Calculated properties

PBEsol ΔSCF on r2SCAN+rVV10 geometries gives a Y atom (in C10H10O3Y; bonded to 8 C, and to 2 O of the surface) of the adsorbed product of the step O-Y(C5H5)2* + O3 → O-Y(C5H5)(C5H5O3)* (earlier: YCp3 binds at O-H and loses Cp as CpH) on α-cristobalite SiO2(101) with 4.9 single silanols per nm² (coverage 0.61 per nm²) (remark: not checked against measurements; the product may have lower forms; less sure for a transition metal in a compound) a core-level Y 3d5/2 binding-energy shift (relative to Y bonded to 15 C in gaseous YCp3) of -0.21 eV.